First-principles data

When Ba3Ni2Ga9 (Immm) is calculated with r2SCAN, the formation enthalpy is -0.41 eV per atom.
We ran r2SCAN on V3Cu (Cmmm) and found that its formation enthalpy is 0.01 eV per atom.